{"formula": "reaction Ru(EtCp)* → Ru* + (EtCp)* on Ru(10-15)", "xc": "r²SCAN+rVV10//rev-vdW-DF2", "remark": "this method puts whole depositions too far uphill", "ΔE_rxn (species adsorbed separately) [eV]": 0.49}